Simulation summary

crystal & case & functional & remark & result \\
\hline
hydroxyl-covered monoclinic HfO$_2$($\bar{1}$11) with OH densities of 2.3 nm⁻² (terminal) and 2.3 nm⁻² (bridging) & Zr atom (in C6H18N3Zr; bonded to 3 N, and to 2 O of the surface) of the adsorbed product of the step O-H* + Zr(NMe2)4 → O-Zr(NMe2)3* + HNMe2, coverage 0.76 per nm² & HSE06 ΔSCF on r2SCAN+rVV10 geometries & its lab check passed, but had no case like this; its calibration, in a metal, may not carry over; the product may have lower forms; less sure for a transition metal in a compound & core-level Zr 3d5/2 binding energy (from the vacuum level of the adsorbate-free surface, calibrated to one measured line) 185.76 eV \\
hydroxylated m-ZrO$_2$($\bar{1}$11) slab with 4.5 bridge-bonded OH per nm² of surface & Zr atom (in C2H7NOZr; bonded to O and N, and to 3 O of the surface) of the adsorbed product of the step (O)2Zr(NMe2)2* + H2O → (O)2Zr(NMe2)(OH)* + HNMe2 (earlier: Zr(NMe2)4 binds at O-H and loses NMe2 as HNMe2, then the grafted group loses NMe2 as HNMe2 to another O-H), coverage 0.75 per nm² & PBEsol ΔSCF on r2SCAN+rVV10 geometries & its lab check passed, but had no case like this; its calibration, in a metal, may not carry over; the product may have lower forms; less sure for a transition metal in a compound & core-level Zr 3d5/2 binding energy (from the vacuum level of the adsorbate-free surface, calibrated to one measured line) 185.47 eV \\
silanol-terminated SiO$_2$ (α-cristobalite, (101) face) with 4.9 single ≡Si–OH sites per nm² & Zr atom (in C6H20HfN3O3Zr; bonded to 3 O, and to 2 O of the surface) of the adsorbed product of the step Zr-O-H* + Hf(NMe2)4 → Zr-O-Hf(NMe2)3* + HNMe2 (earlier: ZrCl4 binds at O-H and loses Cl as HCl, then H2O replaces the grafted group's Cl with OH, releasing HCl (three times)), coverage 0.61 per nm² & PBEsol ΔSCF on r2SCAN+rVV10 geometries & its lab check passed, but had no case like this; its calibration, in a metal, may not carry over; the product may have lower forms; less sure, as electrons probably drifted into a level that the hole pulls down; less sure for a transition metal in a compound & core-level Zr 3d5/2 binding energy (from the vacuum level of the adsorbate-free surface, calibrated to one measured line) 187.39 eV \\
Al$_2$O$_3$(0001) (α phase, clean surface) & Zr atom (in C6H18N3Zr; bonded to 3 N, and to 3 O of the surface) of reacted ZrCp(NMe2)3 (split into C6H18N3Zr (on Al and O) and C5H5 (on Al)), coverage 0.73 per nm² & HSE06 ΔSCF on r2SCAN+rVV10 geometries & its lab check passed, but had no case like this; its calibration, in a metal, may not carry over; other products may be lower; less sure, as electrons probably drifted into a level that the hole pulls down; less sure for a transition metal in a compound & core-level Zr 3d5/2 binding energy (from the vacuum level of the adsorbate-free surface, calibrated to one measured line) 186.84 eV \\
gaseous tetramethoxozirconium (Zr(OMe)4) & Zr atom (bonded to 4 O), isolated molecule & HSE06 ΔSCF on r2SCAN+rVV10 geometries & its lab check passed, but lacked some of these elements; its calibration, in a metal, may not carry over; less sure for a transition metal in a compound & core-level Zr 3d5/2 binding energy (from the vacuum level, calibrated to one measured line) 186.98 eV \\
clean MgO(100) & Zr atom (bonded to 3 N and 5 C, and to O of the surface) of intact adsorbed ZrCp(NMe2)3, coverage 0.71 per nm² & r2SCAN ΔSCF on r2SCAN+rVV10 geometries & its lab check passed, but had no case like this; its calibration, in a metal, may not carry over; a bond of the surface opens; less sure for a transition metal in a compound & core-level Zr 3d5/2 binding energy (from the vacuum level of the adsorbate-free surface, calibrated to one measured line) 185.60 eV \\
gaseous dichlorobis(cyclopentadienyl)zirconium (ZrCp2Cl2) & Zr atom (bonded to 2 Cl and 10 C), isolated molecule & HSE06 ΔSCF on r2SCAN+rVV10 geometries & its lab check passed, but lacked some of these elements; its calibration, in a metal, may not carry over; less sure for a transition metal in a compound & core-level Zr 3d5/2 binding energy (from the vacuum level, calibrated to one measured line) 186.98 eV \\
amorphous InGaZnO4 with 6.9 OH per nm² & Zr atom (bonded to 3 N and 5 C, and to O of the surface) of intact adsorbed ZrCp(NMe2)3, coverage 0.86 per nm² & r2SCAN ΔSCF on r2SCAN+rVV10 geometries & its lab check passed, but had no case like this; one small patch, and a learned potential made the glass; the surface is metastable, as it has a lower form; its calibration, in a metal, may not carry over; at best metastable, as a reacted form is lower; less sure for a transition metal in a compound & core-level Zr 3d5/2 binding energy (from the vacuum level of the adsorbate-free surface, calibrated to one measured line) 186.54 eV \\